Simulation summary

Compound; Space group; Case; Functional; DOS within ~0.4 eV of EF [states/eV per atom]
hexagonal TaWSe₄; P-6m2, #187; bromine atom occupying a selenium lattice site (BrSe) (next to 3 Ta), 1 in 16; rev-vdW-DF2; 0.261